{"formula": "Li-Ti-In compound Li3TiIn4", "sg": "P4/mmm", "case": "(110) facet", "xc": "r2SCAN", "work function [eV]": 3.87}
{"formula": "ScSbTe", "sg": "Pnma", "case": "(210) surface", "xc": "r2SCAN+rVV10", "work function [eV]": 4.51}